Relaxed structures from a DFT study of the N-terminated rock-salt TaN(111) / CsCl-type RuAl(110) junction

They can include metastable forms and reference structures, such as a clean host or a free molecule. Learned potentials proposed many of the starting structures, and made any amorphous part.

The stack (Al38N48Ru38Ta48), relaxed in r2SCAN under constraints:
172
Lattice="6.0919 0 0 0 16.5144 0 0 0 32" pbc="T T F"
Ta 1.523 0.678 6.5
Ta 4.569 0.678 6.5
Ta 0 3.43 6.5
Ta 3.046 3.43 6.5
Ta 1.523 6.182 6.5
Ta 4.569 6.182 6.5
Ta 0 8.935 6.5
Ta 3.046 8.935 6.5
Ta 1.523 11.687 6.5
Ta 4.569 11.687 6.5
Ta 0 14.44 6.5
Ta 3.046 14.44 6.5
N 0 1.625 7.767
N 3.046 1.625 7.767
N 1.523 4.377 7.767
N 4.569 4.377 7.767
N 0 7.13 7.767
N 3.046 7.13 7.767
N 1.523 9.882 7.767
N 4.569 9.882 7.767
N 0 12.635 7.767
N 3.046 12.635 7.767
N 1.523 15.387 7.767
N 4.569 15.387 7.767
Ta 1.523 2.573 9.034
Ta 4.569 2.573 9.034
Ta 0 5.325 9.034
Ta 3.046 5.325 9.034
Ta 1.523 8.077 9.034
Ta 4.569 8.077 9.034
Ta 0 10.83 9.034
Ta 3.046 10.83 9.034
Ta 1.523 13.582 9.034
Ta 4.569 13.582 9.034
Ta 0 16.335 9.034
Ta 3.046 16.335 9.034
N 1.523 0.768 10.301
N 4.569 0.768 10.301
N 0 3.52 10.301
N 3.046 3.52 10.301
N 1.523 6.272 10.301
N 4.569 6.272 10.301
N 0 9.025 10.301
N 3.046 9.025 10.301
N 1.523 11.777 10.301
N 4.569 11.777 10.301
N 0 14.53 10.301
N 3.046 14.53 10.301
Ta 0 1.715 11.568
Ta 3.046 1.715 11.568
Ta 1.523 4.467 11.568
Ta 4.569 4.467 11.568
Ta 0 7.22 11.568
Ta 3.046 7.22 11.568
Ta 1.523 9.972 11.568
Ta 4.569 9.972 11.568
Ta 0 12.725 11.568
Ta 3.046 12.725 11.568
Ta 1.523 15.477 11.568
Ta 4.569 15.477 11.568
N 1.523 2.662 12.835
N 4.569 2.662 12.835
N 0 5.415 12.835
N 3.046 5.415 12.835
N 1.523 8.167 12.835
N 4.569 8.167 12.835
N 0 10.92 12.835
N 3.046 10.92 12.835
N 1.523 13.672 12.835
N 4.569 13.672 12.835
N 0 16.424 12.835
N 3.046 16.424 12.835
Ta 1.489 0.825 13.984
Ta 0.029 9.135 13.986
Ta 3.072 9.139 13.993
Ta 0.02 3.483 14.114
Ta 3.051 3.487 14.12
Ta 1.521 11.737 14.141
Ta 3.022 14.585 14.114
Ta 4.592 0.861 14.161
Ta 4.52 11.724 14.222
Ta 6.017 14.5 14.428
Ta 1.569 6.082 14.488
Ta 4.611 6.206 14.518
N 3.036 7.349 14.943
N 0.083 7.351 14.945
N 1.491 15.56 15.097
N 0.011 1.683 15.215
N 3.015 1.675 15.187
N 4.575 4.274 15.247
N 1.566 9.962 15.229
N 0.031 12.611 15.213
N 2.954 12.758 15.233
N 4.477 15.625 15.171
N 4.612 9.955 15.251
N 1.529 4.125 15.38
Al 2.411 1.251 16.931
Ru 0.379 2.751 16.946
Ru 0.245 6.997 16.891
Ru 3.286 6.988 16.887
Ru 5.307 13.281 16.869
Al 1.794 9.128 16.96
Al 4.836 9.122 16.973
Al 2.397 13.308 16.981
Ru 0.884 15.377 17.017
Al 1.834 4.931 17.111
Al 4.856 4.917 17.062
Ru 3.803 15.421 17.065
Ru 0.482 0.778 18.772
Ru 0.559 13.222 18.908
Ru 3.591 0.768 19.021
Al 4.971 2.865 19.048
Ru 0.354 4.916 19.039
Ru 0.366 9.119 18.964
Ru 3.408 9.11 18.971
Al 5.022 11.154 19.025
Ru 3.626 13.21 19.044
Al 1.972 2.877 19.084
Ru 3.419 4.947 19.062
Al 1.864 7.018 19.063
Al 4.929 7.023 19.06
Al 1.995 11.156 19.091
Al 5.139 15.24 19.146
Al 2.092 15.256 19.191
Al 1.967 0.834 21.104
Ru 0.446 2.88 21.141
Ru 3.489 2.875 21.145
Al 1.947 9.102 21.14
Al 4.996 9.1 21.135
Ru 0.456 11.169 21.117
Ru 3.51 11.159 21.14
Al 5.073 0.834 21.152
Al 1.935 4.955 21.165
Al 5 4.954 21.169
Ru 0.418 7.031 21.159
Ru 3.463 7.029 21.162
Al 2.008 13.209 21.187
Al 5.069 13.209 21.179
Ru 0.494 15.278 21.17
Ru 3.542 15.286 21.195
Ru 0.456 0.831 23.248
Ru 3.502 0.831 23.248
Al 1.979 2.895 23.248
Al 5.025 2.895 23.248
Ru 0.456 4.96 23.248
Ru 3.502 4.96 23.248
Al 1.979 7.024 23.248
Al 5.025 7.024 23.248
Ru 0.456 9.088 23.248
Ru 3.502 9.088 23.248
Al 1.979 11.153 23.248
Al 5.025 11.153 23.248
Ru 0.456 13.217 23.248
Ru 3.502 13.217 23.248
Al 1.979 15.281 23.248
Al 5.025 15.281 23.248
Al 1.979 0.831 25.354
Al 5.025 0.831 25.354
Ru 0.456 2.895 25.354
Ru 3.502 2.895 25.354
Al 1.979 4.96 25.354
Al 5.025 4.96 25.354
Ru 0.456 7.024 25.354
Ru 3.502 7.024 25.354
Al 1.979 9.088 25.354
Al 5.025 9.088 25.354
Ru 0.456 11.153 25.354
Ru 3.502 11.153 25.354
Al 1.979 13.217 25.354
Al 5.025 13.217 25.354
Ru 0.456 15.281 25.354
Ru 3.502 15.281 25.354
